Simulation summary

Q: What does DFT (PBEsol) give for a substitutional sodium impurity at the carbon site in 4H-carborundum (4H polytype, hexagonal C site, charge state +3, Na relaxed off-center, resembling a vacancy-interstitial pair) (remark: from a small supercell, whose images affect the defect strongly; rough, as a distortion around the defect is nearly unstable)?
A: The Na–Si stretching force constant for the nearest Si among the neighbors of Na and of its initial site is 8.4 eV/Å², the Na–C bond-stretching force constant k (2 closest C among the neighbours of Na and of its original site) is 2.6 eV/Å², the Na–Si stretching force constant for the 2nd to 3rd nearest Si atoms among the neighbors of Na and of its initial site is 7.0 eV/Å², the Na–C bond-stretching force constant (3rd to 4th closest C atoms among the neighbours of Na and of its original site) is 1.2 eV/Å² and the radial force constant for the 4th shortest Na–Si contact (counting Si atoms neighbouring Na or its unrelaxed site) is 1.0 eV/Å².